Simulation summary

hydroxylated α-cristobalite SiO2(101) (single silanols, 4.9 OH/nm²), reaction O-AlMeCl* + H2O2 → O-AlCl(OOH)* + CH4 (co-reactant's ligand exchange; following O-H* + AlMe2Cl → O-AlMeCl* + CH4; the grafted Al is bonded to one O and one OH of the surface), lateral cell size 1.63 nm² by transition-state theory on HSE06-D3(BJ)//r2SCAN+rVV10 (remark: r2SCAN+rVV10 missed its lab check on barriers) → log10 of the rate of crossing the barrier in s⁻¹ (from the gas at 1 Torr, per free site, 100 °C) -2.2, log10 of the rate of crossing the barrier in s⁻¹ (from the gas at 1 Torr, per free site, 200 °C) -1.6, log10 of the rate of crossing the barrier in s⁻¹ (from the gas at 1 Torr, per free site, 300 °C) -1.2, log10 of the rate of crossing the barrier in s⁻¹ (from the gas at 1 Torr, per free site, 400 °C) -0.9, log10 of the rate constant of crossing the barrier in s⁻¹ (from the adsorbed state, 100 °C) -1.2, log10 of the rate constant of crossing the barrier in s⁻¹ (from the adsorbed state, 200 °C) 1.6